First-principles data

crystal  symmetry  method  calculated energy band gap [eV]  lab value
KB5C  P4/nmm  hybrid DFT (HSE06)  1.7  -
K4Li3Tl2Ga3F18  R-3m  DD-r²SCANH with spin-orbit coupling  8.2  -
CoGa3Si2O10  P21212  hybrid DFT (HSE06)  4.0  -
K3In2AlTe6  I4/mcm  hybrid DFT (HSE06)  1.9  -
Sr4YBi2AlO12  R-3  r²SCAN+rVV10  2.2  -
MgSi5P2  P-4m2  hybrid DFT (HSE06)  0.9  -
Mg5Bi2Te2  P42/nmc  hybrid DFT (HSE06)  1.3  -
MgNiAs  Pnma  hybrid DFT (HSE06)  0.0  -
K2CaOsO6  Fm-3m  hybrid DFT (HSE06)  2.1  -
W3PoTe12O48  P1  r²SCANh  2.7  -
IrSbS3  Pnma  hybrid DFT (HSE06)  1.1  -
Tl4UO5  I4/m  DFT (r2SCAN)  1.4  -
Al4Ge3O12  P2/m  hybrid DFT (HSE06)  4.8  -
B-type yttrium oxide  -  r²SCAN0  6.8  Y2O3 (Ia-3): band gap 5.7 eV
Li5AlF8  P4332  DFT (r2SCAN)  8.8  -
CaZnS2  Pna21  hybrid DFT (HSE06)  3.9  -
MgCd2O3  Cmc21  hybrid DFT (HSE06)  2.3  -
ordered Cs0.5K0.5Au  Pmmn  hybrid DFT (HSE06)  0.2  -
Ba2PtI2  R-3m  hybrid DFT (HSE06)  2.5  -
Ag3Al2O4  R-3m  DFT (r2SCAN)  0.0  -
AgAl3AsPS2  Pmc21  hybrid DFT (HSE06)  2.7  -
Co2H  Pbcn  DFT (r2SCAN)  0.0  -
Cs2LiGaAs2  Cmce  HSE06+D3  1.4  -
Mn2GeO6  Pmma  hybrid DFT (HSE06)  1.8  -